Calculated properties

When O2 adsorbed on hydroxylated α-quartz SiO2(0001) with 9.7 geminal OH groups per nm² (molecular adsorption, coverage 0.70 nm⁻²) is calculated with r2SCAN+rVV10, the substrate deformation energy E_def,sub is 0.00 eV, the E_def(adsorbate) is 0.00 eV, the E_int between the deformed adsorbate and surface is -0.16 eV, the ΔE_c,nl on adsorption (nonlocal dispersion term) is -0.09 eV, the ΔZPE of adsorption is 0.01 eV and the top harmonic vibrational wavenumber of the adsorbate is 1624 cm-1.
When Ga-site Sb in IGZO (P2/m, #10) (Ga and Zn ordered in rows, charge +1, spin 1/2, about Cs symmetry, nucleus: O with 1 Ga at 1.91 Å, 2 Zn at 2.06 Å and 1 Sb at 2.15 Å, 2.15 Å from the atom with the most spin) is calculated with r2SCAN on HSE06 geometries (remark: this charge is never the stable one), the e²qQ/h for ¹⁷O is -2.29 MHz and the site spin magnetisation (Voronoi-cell integration) is 0.068 electrons.